We ran r2SCAN meta-GGA on monoclinic Li2MoO3(TeO3) [P2_1/c] and found that its avg. Bader vol. (Li) is 3.2 Å3, its avg. Bader vol. (Mo) is 9.2 Å3, its avg. Bader vol. (Te) is 17.7 Å3 and its avg. Bader vol. (O) is 14.8 Å3.
We ran r²SCAN+rVV10 on monoclinic AgCd2GaSe2S2 [Pm] and found that its PDOS(E_F) of silver 4d orbitals per eV per atom of Ag is 0.081, its PDOS(E_F) of cadmium 4d orbitals per eV per atom of Cd is 0.002, its PDOS(E_F) of gallium 4s orbitals per eV per atom of Ga is 0.015, its PDOS(E_F) of gallium 4p orbitals per eV per atom of Ga is 0.008, its PDOS(E_F) of selenium 4p orbitals per eV per atom of Se is 0.023 and its PDOS(E_F) of sulfur 3p orbitals per eV per atom of S is 0.087.
We ran r2SCAN meta-GGA on tetragonal Pd15ZnBi4 [P4/mmm] and found that its density of states at the Fermi level with spin-orbit coupling is 0.43 per eV per atom.
When D022 TaPd3 [I4/mmm] is calculated with r2SCAN meta-GGA, the interband ε_2 at 0.5 eV is 1.2, the interband ε_2 at 0.75 eV is 7.9, the interband ε_2 at 1 eV is 11, the interband ε_2 at 1.25 eV is 16, the interband ε_2 at 1.5 eV is 21 and the interband ε_2 at 2 eV is 25.
We ran r2SCAN meta-GGA on LiGdP2S6 [P-1] and found that its Gd NQCC (absolute value) is 252 MHz and its highest zero-field quadrupole resonance frequency of the Gd nuclei is 134 MHz.
When triclinic C12H22CdCl2N4S2 [P-1] is calculated with r²SCAN+rVV10 shifted to the HSE06 gap, the direct absorption onset at α = 1 μm⁻¹ is 5.17 eV, the computed E_onset − E_g is 0.17 eV, the direct absorption onset at α = 10 μm⁻¹ is 5.40 eV, the direct absorption coefficient at 589 nm is 0.00 per μm and the photovoltaic efficiency limit of a 0.5 μm film from direct optical transitions is 0.0 %.
When Co2NiCuN [P4/mmm] is calculated with r2SCAN meta-GGA, the Co 3d orbital occupancy per atom is 7.7, the band center ε_3d − E_F of occupied Co states is -2.68 eV, the Ni 3d orbital occupancy per atom is 8.8, the band center ε_3d − E_F of occupied Ni states is -2.17 eV, the Cu 3d orbital occupancy per atom is 9.8 and the band center ε_3d − E_F of occupied Cu states is -2.69 eV.
We ran r²SCAN+rVV10 shifted to the HSE06 gap on orthorhombic Ag2BiAlSe4 [Pmn2_1] and found that its zero-frequency electronic refractive index is 2.83, its high-frequency relative permittivity is 8.01, its refractive index at a wavelength of 589 nm is 3.49, its double refraction at long wavelengths is 0.450, its Δn at 589 nm is 0.937 and its direct absorption onset at α = 1 μm⁻¹ is 1.99 eV.
When triclinic C8H22Al2F2N2O8P2 [P-1] is calculated with r²SCAN+rVV10 shifted to the HSE06 gap, the zero-frequency electronic refractive index is 1.51, the high-frequency relative permittivity is 2.29, the refractive index at a wavelength of 589 nm is 1.52, the double refraction at long wavelengths is 0.007, the Δn at 589 nm is 0.008 and the Abbe number is 83.
We ran r²SCAN+rVV10 on Cu6TaNbTe8 [P-4m2] and found that its Te 5s orbital occupancy per atom is 1.8, its DOS-weighted average of E − E_VBM over occupied Te 5s states is -11.35 eV, its Te 5p orbital occupancy per atom is 4.4 and its DOS-weighted average of E − E_VBM over occupied Te 5p states is -2.97 eV.
When monoclinic Y2GeO5 [P2_1/c] is calculated with r²SCAN shifted to the HSE06 gap, the RI at 589 nm (30° from the c axis) is 1.84, the index of refraction at 40° to the a-axis for a wavelength of 589 nm is 1.88 and the refractive index at 589 nm for light polarized along b is 1.89. Measurements on Y2GeO5 (phase not stated) find a refractive index of 1.848.
We ran r2SCAN meta-GGA on hexagonal Ca3Rh [P6_3/m] and found that its optical dielectric constant (real part, 633 nm) is -3.5 and its imaginary relative permittivity (2nk) at 633 nm is 9.8.
When tetragonal Ca2RhAuN [P4/mmm] is calculated with r2SCAN meta-GGA, the bulk elastic modulus is 88 GPa.
When monoclinic Sr2PdZn2 [C2/m] is calculated with r2SCAN meta-GGA, the optical dielectric constant (real part, 633 nm) is -7.4 and the imaginary relative permittivity (2nk) at 633 nm is 11.
We ran r2SCAN meta-GGA on tetragonal Ca2PtGa7 [P-4m2] and found that its nearest-neighbour spacing d(Ga–Ga) is 2.48 Å, its shortest Pt–Ga bond length is 2.55 Å and its shortest Ca–Ga bond length is 3.19 Å.
We ran r2SCAN meta-GGA on Ta3Mo2Fe [P4/mmm] and found that its bulk resistivity times mean free path along the axis where the product is largest is 23.5 ×10⁻¹⁶ Ω m².